At the DFT (PBEsol) level, KLi2AgI4 (Aem2) shows a volume of 37 Å³ per atom.
According to PET-OMAD-S (machine-learned potential), intermetallic Hf₃In₅ (Cmmm) has a volume of 21 Å³ per atom.
At the rigid-ion Morse (force field) level, Sr2SiO4 (I4/mmm) shows a volume of 12 Å³ per atom.
At the DFT (PBEsol) level, Co3PdFe (Cmcm) shows a volume of 12 Å³ per atom.
At the mBEEF level, CaSb₂O₄ (C2/m) (remark: doubtful: it relaxed to a cell whose proportions differ from the given one's by over 8%) shows a volume of 18 Å³ per atom.
According to r²SCAN+rVV10, yttrium nickel fluoride (YNiF₅) (C2/c) (remark: not the ground state) has a volume of 14 Å³ per atom.
At the HSE12 level, intermetallic Ru₂Ni₃Pt₅Pd₂ (Imm2) (remark: doubtful: the cells may be in different spin or electronic states, so their differences needn't come from the stated change) shows a volume of 14 Å³ per atom.
According to hybrid DFT (HSE06), Ta4N3 (Fmmm) has a volume of 12 Å³ per atom.